r2SCAN-D4//ωB97X-D3(BJ) gives the reaction ZnCl(NH₂)(g) + e⁻ → Zn(NH₂)⁻(g) + Cl(g) (remark: not checked against measurements) a thermochemical threshold energy at 0 K of 3.43 eV.

RPBE//rev-vdW-DF2 gives the reaction Si2H6* → 2 SiH3* on Mo/Si-terminated tetragonal MoSi2(110) (remark: an adsorbate has partly split; it probably has a faster way to split) an activation barrier from the adsorbed reactant of 0.44 eV.

HSE06 gives substitutional hydrogen on an oxygen site (H_O) in amorphous In₂O₃ (averaged over 5 sites surrounded by 3 In) (remark: a learned potential made the glass; not checked against measurements) a reaction energy per H of filling the vacancy from H2 gas (negative if favourable) (charge 0 when empty and +1 when filled, Fermi level at the conduction band minimum) of -0.74 eV.

r2SCAN+rVV10 predicts that the reaction Si-O + NH3 → Si-NH2 + H-O of one molecule with one Si-O bond in phosphosilicate glass (PSG) with P:Si = 1:8 (Si₃₂P₄O₇₄ model) (at one 1.63 Å bond picked for a low transition state and for a low product, with the attacked Si bonded to 4 O, and the leaving O to 1 P and 1 Si at an angle of 155° to the bond, in the product) (remark: the glass is a bond-switching model) has a distance from the attacked Si to the leaving O of 3.81 Å, a distance from the attacked Si to the molecule's N of 1.69 Å, a distance from the molecule's N to the transferred H of 4.63 Å and a distance from the leaving O to the transferred H of 1.01 Å.